Simulation summary

| compound | system | theory | remark | result |
|---|---|---|---|---|
| CH₃CH₂CH(ads) → CH₃CH₂C(ads) + H(ads) on the Mo(321) surface | - | harmonic transition-state theory on RPBE//rev-vdW-DF2 | - | base-10 logarithm of the forward reaction rate constant in s⁻¹ at 200 °C 9.1; base-10 logarithm of the forward reaction rate constant in s⁻¹ at 300 °C 9.7; base-10 logarithm of the forward reaction rate constant in s⁻¹ at 400 °C 10.2; log10 of the backward rate constant in site⁻¹ s⁻¹ at 300 °C and unit coverages 3.2 |
| CH₃NHCH(ads) → CH₃NHC(ads) + H(ads) on the Ir(111) surface | - | harmonic transition-state theory on RPBE//rev-vdW-DF2 | - | base-10 logarithm of the forward reaction rate constant in s⁻¹ at 200 °C 6.1; base-10 logarithm of the forward reaction rate constant in s⁻¹ at 300 °C 7.4; base-10 logarithm of the forward reaction rate constant in s⁻¹ at 400 °C 8.3; log10 of the backward rate constant in site⁻¹ s⁻¹ at 300 °C and unit coverages 0.7 |
| dissociation of adsorbed Al(N(CH₃)₂)Cl into adsorbed AlCl and N(CH₃)₂ on Al-terminated Al₃Ta(110) | - | harmonic transition-state theory on rev-vdW-DF2 | this method missed its lab check on barriers | base-10 logarithm of the forward reaction rate constant in s⁻¹ at 200 °C 1.6; base-10 logarithm of the forward reaction rate constant in s⁻¹ at 300 °C 3.7; base-10 logarithm of the forward reaction rate constant in s⁻¹ at 400 °C 5.1; log10 of the backward rate constant in site⁻¹ s⁻¹ at 300 °C and unit coverages 9.2 |
| elementary step CCH₂CHCH(O)CHC* + * → CHCH(O)CHC* + CH₂C* on Ru(0001) | - | harmonic transition-state theory on optB88-vdW//rev-vdW-DF2 | the same calculation in rev-vdW-DF2 missed its lab check on barriers | base-10 logarithm of the forward reaction rate constant in s⁻¹ at 200 °C 5.6; base-10 logarithm of the forward reaction rate constant in s⁻¹ at 300 °C 7.0; base-10 logarithm of the forward reaction rate constant in s⁻¹ at 400 °C 7.9; log10 of the backward rate constant in site⁻¹ s⁻¹ at 300 °C and unit coverages 6.5 |
| breakdown of Al(C₂H₅)₂Cl already adsorbed on Al/Ir-terminated IrAl(110) into Al(C₂H₅)Cl* and C₂H₅* | - | harmonic transition-state theory on r2SCAN+rVV10//rev-vdW-DF2 | the same calculation in rev-vdW-DF2 missed its lab check on barriers | base-10 logarithm of the forward reaction rate constant in s⁻¹ at 200 °C 11.6; base-10 logarithm of the forward reaction rate constant in s⁻¹ at 300 °C 11.8; base-10 logarithm of the forward reaction rate constant in s⁻¹ at 400 °C 11.9; log10 of the backward rate constant in site⁻¹ s⁻¹ at 300 °C and unit coverages 8.5; log10 of the reactive sticking coefficient at 300 °C 0.0 |
| reaction Co(CH3C(O)CHC(CH2)O)(acac)2* → Co(acac)2* + CH3C(O)CHC(CH2)O* on Co/Si-terminated CoSi(100) | acac: acetylacetonate | harmonic transition-state theory on optB88-vdW//rev-vdW-DF2 | the same calculation in rev-vdW-DF2 missed its lab check on barriers; the barrier may be too low, as DFT didn't follow the whole path; the barrier may be far too high, as the path may not begin at the reactant's lowest pose | base-10 logarithm of the forward reaction rate constant in s⁻¹ at 200 °C 6.1; base-10 logarithm of the forward reaction rate constant in s⁻¹ at 300 °C 7.5; base-10 logarithm of the forward reaction rate constant in s⁻¹ at 400 °C 8.5; log10 of the backward rate constant in site⁻¹ s⁻¹ at 300 °C and unit coverages 3.1 |
| BHCl₂(ads) → BCl₂(ads) + H(ads) on the Ni(111) surface | - | harmonic transition-state theory on RPBE//rev-vdW-DF2 | - | base-10 logarithm of the forward reaction rate constant in s⁻¹ at 200 °C 12.3; base-10 logarithm of the forward reaction rate constant in s⁻¹ at 300 °C 12.6; base-10 logarithm of the forward reaction rate constant in s⁻¹ at 400 °C 12.8; log10 of the backward rate constant in site⁻¹ s⁻¹ at 300 °C and unit coverages 10.2; log10 of the reactive sticking coefficient at 300 °C -0.8 |
| surface reaction Al(CH₃)₂(ads) + TiBr₄(ads) → Al(CH₃)₂Br(ads) + TiBr₃(ads) on Al-terminated Al₃Ti(110) | - | harmonic transition-state theory on r2SCAN+rVV10//rev-vdW-DF2 | the same calculation in rev-vdW-DF2 missed its lab check on barriers; may include the slab's own magnetism; the program warned about an electronic state; further bonds break past the saddle | common logarithm of the rate constant of the forward reaction in s⁻¹ per site, at 200 °C and unit coverages 8.8; common logarithm of the rate constant of the forward reaction in s⁻¹ per site, at 300 °C and unit coverages 9.4; common logarithm of the rate constant of the forward reaction in s⁻¹ per site, at 400 °C and unit coverages 9.8 |
| BHI₂(ads) → BI₂(ads) + H(ads) on the Cu(111) surface | - | harmonic transition-state theory on RPBE//rev-vdW-DF2 | only an estimate, as no saddle converged; the reactant is unbound in this method, so this means little | base-10 logarithm of the forward reaction rate constant in s⁻¹ at 200 °C 11.8; base-10 logarithm of the forward reaction rate constant in s⁻¹ at 300 °C 12.0; base-10 logarithm of the forward reaction rate constant in s⁻¹ at 400 °C 12.1 |
| surface reaction N₂_ads → 2 N_ads at the Al/Ni-terminated (110) surface of NiAl | - | harmonic transition-state theory on rev-vdW-DF2 | this method missed its lab check on barriers | base-10 logarithm of the forward reaction rate constant in s⁻¹ at 200 °C -7.8; base-10 logarithm of the forward reaction rate constant in s⁻¹ at 300 °C -4.4; base-10 logarithm of the forward reaction rate constant in s⁻¹ at 400 °C -2.0; log10 of the backward rate constant in site⁻¹ s⁻¹ at 300 °C and unit coverages -9.4; log10 of the reactive sticking coefficient at 300 °C -18.7 |
| conversion of ZnF* + H* to Zn* + HF* over the rhodium (111) surface | - | harmonic transition-state theory on rev-vdW-DF2 | this method missed its lab check on barriers; the saddle is only one stage's, and another may be higher; DFT didn't follow the whole path | common logarithm of the rate constant of the forward reaction in s⁻¹ per site, at 200 °C and unit coverages 3.6; common logarithm of the rate constant of the forward reaction in s⁻¹ per site, at 300 °C and unit coverages 5.2; common logarithm of the rate constant of the forward reaction in s⁻¹ per site, at 400 °C and unit coverages 6.4; log10 of the backward rate constant in site⁻¹ s⁻¹ at 300 °C and unit coverages 11.5 |
| MoO₂(NH)Cl* → MoO₂(HCl)N* on the Mo/N-terminated β-Mo₂N(001) surface | - | harmonic transition-state theory on optB88-vdW//rev-vdW-DF2 | the same calculation in rev-vdW-DF2 missed its lab check on barriers; the program warned about an electronic state | base-10 logarithm of the forward reaction rate constant in s⁻¹ at 200 °C -9.5; base-10 logarithm of the forward reaction rate constant in s⁻¹ at 300 °C -5.3; base-10 logarithm of the forward reaction rate constant in s⁻¹ at 400 °C -2.4 |
| the reaction CH3C(CH)O* + O* → CH3C(C)O* + OH* on Co(0001) | - | harmonic transition-state theory on optB88-vdW//rev-vdW-DF2 | the same calculation in rev-vdW-DF2 missed its lab check on barriers | common logarithm of the rate constant of the forward reaction in s⁻¹ per site, at 200 °C and unit coverages 0.2; common logarithm of the rate constant of the forward reaction in s⁻¹ per site, at 300 °C and unit coverages 2.4; common logarithm of the rate constant of the forward reaction in s⁻¹ per site, at 400 °C and unit coverages 4.1; log10 of the backward rate constant in site⁻¹ s⁻¹ at 300 °C and unit coverages 5.6 |
| I elimination from adsorbed cyclo[CH(SiI)CHCHCHCH] to adsorbed cyclo[CH(Si)CHCHCHCH] plus adsorbed I on the Si-terminated TaSi₂(10-12) surface | - | harmonic transition-state theory on rev-vdW-DF2 | this method missed its lab check on barriers; the barrier may be too low, as DFT didn't follow the whole path | base-10 logarithm of the forward reaction rate constant in s⁻¹ at 200 °C 11.1; base-10 logarithm of the forward reaction rate constant in s⁻¹ at 300 °C 11.3; base-10 logarithm of the forward reaction rate constant in s⁻¹ at 400 °C 11.5 |
| surface reaction AlH(CH₃)₂Cl(ads) + RuCl(CO)₃(ads) → Al(CH₃)₂Cl(ads) + RuHCl(CO)₃(ads) on Al-terminated RuAl(100) | - | harmonic transition-state theory on rev-vdW-DF2 | this method missed its lab check on barriers; no saddle, as the path falls straight to the products | common logarithm of the rate constant of the forward reaction in s⁻¹ per site, at 200 °C and unit coverages 0.7; common logarithm of the rate constant of the forward reaction in s⁻¹ per site, at 300 °C and unit coverages 2.9; common logarithm of the rate constant of the forward reaction in s⁻¹ per site, at 400 °C and unit coverages 4.4; log10 of the backward rate constant in site⁻¹ s⁻¹ at 300 °C and unit coverages 6.1 |
| the reaction Al(EtCp)Cl2* → AlCl2* + (EtCp)* on Al/Co-terminated CoAl(110) | - | harmonic transition-state theory on RPBE//rev-vdW-DF2 | the program warned about an electronic state | base-10 logarithm of the forward reaction rate constant in s⁻¹ at 200 °C 10.2; base-10 logarithm of the forward reaction rate constant in s⁻¹ at 300 °C 10.8; base-10 logarithm of the forward reaction rate constant in s⁻¹ at 400 °C 11.2; log10 of the backward rate constant in site⁻¹ s⁻¹ at 300 °C and unit coverages 8.7; log10 of the reactive sticking coefficient at 300 °C 0.0 |
| SiClF₃* dissociation into SiF₃* and Cl* on the Si-terminated C49-TiSi₂(021) surface (a < c < b) | - | harmonic transition-state theory on RPBE//rev-vdW-DF2 | the saddle is mainly another motion than the bond's breaking; the reactant is unbound in this method, so this means little | base-10 logarithm of the forward reaction rate constant in s⁻¹ at 200 °C 3.9; base-10 logarithm of the forward reaction rate constant in s⁻¹ at 300 °C 5.3; base-10 logarithm of the forward reaction rate constant in s⁻¹ at 400 °C 6.3 |
| MoSi₂(10-11) surface reaction SiBrCH₃* → SiCH₃* + Br* (hexagonal crystal structure, Si-terminated slab) | - | harmonic transition-state theory on optB88-vdW//rev-vdW-DF2 | the same calculation in rev-vdW-DF2 missed its lab check on barriers; the surface itself rearranges; no saddle, as the path falls straight to the products | base-10 logarithm of the forward reaction rate constant in s⁻¹ at 200 °C 11.6; base-10 logarithm of the forward reaction rate constant in s⁻¹ at 300 °C 11.7; base-10 logarithm of the forward reaction rate constant in s⁻¹ at 400 °C 11.8; log10 of the backward rate constant in site⁻¹ s⁻¹ at 300 °C and unit coverages 7.7 |
| the reaction Al(C2H5)2* + CuI* → Al(C2H5)2I* + Cu* on Al-terminated θ-CuAl2(001) | - | harmonic transition-state theory on rev-vdW-DF2 | this method missed its lab check on barriers | common logarithm of the rate constant of the forward reaction in s⁻¹ per site, at 200 °C and unit coverages 5.5; common logarithm of the rate constant of the forward reaction in s⁻¹ per site, at 300 °C and unit coverages 6.6; common logarithm of the rate constant of the forward reaction in s⁻¹ per site, at 400 °C and unit coverages 7.4 |
| SiH₂Cl₂* → SiH₂Cl* + Cl* on I-precovered, Si-terminated NbSi₂(10-12) (5.2 I/nm²) | slab cell with a surface area of 1.53 nm² | harmonic transition-state theory on optB88-vdW//rev-vdW-DF2 | the same calculation in rev-vdW-DF2 missed its lab check on clean surfaces' barriers; the surface itself rearranges | base-10 logarithm of the forward reaction rate constant in s⁻¹ at 200 °C -1.1; base-10 logarithm of the forward reaction rate constant in s⁻¹ at 300 °C 1.1; base-10 logarithm of the forward reaction rate constant in s⁻¹ at 400 °C 2.6; log10 of the backward rate constant in site⁻¹ s⁻¹ at 300 °C and unit coverages -3.7; log10 of the unblocked reaction probability per gas-surface encounter at 300 °C (no blocking by the layer) -9.5 |
| elementary step BH₂OH* + * → BH₂* + OH* on W(110) | - | harmonic transition-state theory on r2SCAN+rVV10//rev-vdW-DF2 | the same calculation in rev-vdW-DF2 missed its lab check on barriers | base-10 logarithm of the forward reaction rate constant in s⁻¹ at 200 °C 6.2; base-10 logarithm of the forward reaction rate constant in s⁻¹ at 300 °C 7.5; base-10 logarithm of the forward reaction rate constant in s⁻¹ at 400 °C 8.4; log10 of the backward rate constant in site⁻¹ s⁻¹ at 300 °C and unit coverages 3.2; log10 of the reactive sticking coefficient at 300 °C 0.0 |
| CH₃CH(a) → CH₃(a) + CH(a) at the Si-terminated CoSi₂(111) surface | - | harmonic transition-state theory on optB88-vdW//rev-vdW-DF2 | the same calculation in rev-vdW-DF2 missed its lab check on barriers | base-10 logarithm of the forward reaction rate constant in s⁻¹ at 200 °C -8.1; base-10 logarithm of the forward reaction rate constant in s⁻¹ at 300 °C -4.3; base-10 logarithm of the forward reaction rate constant in s⁻¹ at 400 °C -1.7; log10 of the backward rate constant in site⁻¹ s⁻¹ at 300 °C and unit coverages 0.8 |
| the reaction Al(CH3CH(CH2)CH3)I* → Al(CH3CH(CH2)CH3)* + I* on Al-terminated γ-TiAl(110) | - | harmonic transition-state theory on rev-vdW-DF2 | this method missed its lab check on barriers | base-10 logarithm of the forward reaction rate constant in s⁻¹ at 200 °C 11.9; base-10 logarithm of the forward reaction rate constant in s⁻¹ at 300 °C 12.0; base-10 logarithm of the forward reaction rate constant in s⁻¹ at 400 °C 12.1; log10 of the backward rate constant in site⁻¹ s⁻¹ at 300 °C and unit coverages 12.0 |
| SiH₂* ⟶ SiH* + H* at the Ni-terminated (100) facet of δ-phase Ni₂Si (lattice constants b < a < c) | - | harmonic transition-state theory on r2SCAN+rVV10//rev-vdW-DF2 | the same calculation in rev-vdW-DF2 missed its lab check on barriers; the surface itself rearranges | base-10 logarithm of the forward reaction rate constant in s⁻¹ at 200 °C 9.5; base-10 logarithm of the forward reaction rate constant in s⁻¹ at 300 °C 10.2; base-10 logarithm of the forward reaction rate constant in s⁻¹ at 400 °C 10.7; log10 of the backward rate constant in site⁻¹ s⁻¹ at 300 °C and unit coverages 10.1 |
| reaction Ru(C6H6)(chd)* → Ru(cyclo[CCHCHCHCHCH])(chd)* + H* on Ru/Si-terminated CsCl-type RuSi(110) | chd: 1,3-cyclohexadiene | harmonic transition-state theory on RPBE//rev-vdW-DF2 | the barrier may be too low, as DFT didn't follow the whole path; the reactant is unbound in this method, so this means little | base-10 logarithm of the forward reaction rate constant in s⁻¹ at 200 °C 5.4; base-10 logarithm of the forward reaction rate constant in s⁻¹ at 300 °C 6.6; base-10 logarithm of the forward reaction rate constant in s⁻¹ at 400 °C 7.5 |
| splitting of AlH(N(CH₃)₂)* into AlH* and N(CH₃)₂* on the Al/Rh termination of RhAl(110) | - | harmonic transition-state theory on RPBE//rev-vdW-DF2 | - | base-10 logarithm of the forward reaction rate constant in s⁻¹ at 200 °C -3.9; base-10 logarithm of the forward reaction rate constant in s⁻¹ at 300 °C -1.3; base-10 logarithm of the forward reaction rate constant in s⁻¹ at 400 °C 0.6; log10 of the backward rate constant in site⁻¹ s⁻¹ at 300 °C and unit coverages 10.7 |
| surface reaction Si₂H₆(ads) → 2 SiH₃(ads) on the Si-terminated (210) face of TiSi (lattice parameters b < c < a) | - | harmonic transition-state theory on optB88-vdW//rev-vdW-DF2 | the same calculation in rev-vdW-DF2 missed its lab check on barriers; an adsorbate has partly split | base-10 logarithm of the forward reaction rate constant in s⁻¹ at 200 °C 7.8; base-10 logarithm of the forward reaction rate constant in s⁻¹ at 300 °C 8.8; base-10 logarithm of the forward reaction rate constant in s⁻¹ at 400 °C 9.4 |
| SiFI₂(a) → SiI₂(a) + F(a) on the Si-terminated (112) face of the tetragonal polymorph of WSi₂ | - | harmonic transition-state theory on RPBE//rev-vdW-DF2 | the surface itself rearranges | base-10 logarithm of the forward reaction rate constant in s⁻¹ at 200 °C 3.9; base-10 logarithm of the forward reaction rate constant in s⁻¹ at 300 °C 5.4; base-10 logarithm of the forward reaction rate constant in s⁻¹ at 400 °C 6.5 |
| scission of SiF₂I₂* into SiFI₂* and F* on the (011) face of IrSi terminated by Si (axes b < a < c) | - | harmonic transition-state theory on rev-vdW-DF2 | this method missed its lab check on barriers; only an estimate, as no saddle converged | base-10 logarithm of the forward reaction rate constant in s⁻¹ at 200 °C 8.7; base-10 logarithm of the forward reaction rate constant in s⁻¹ at 300 °C 9.5; base-10 logarithm of the forward reaction rate constant in s⁻¹ at 400 °C 10.0; log10 of the backward rate constant in site⁻¹ s⁻¹ at 300 °C and unit coverages -5.2; log10 of the reactive sticking coefficient at 300 °C -2.4 |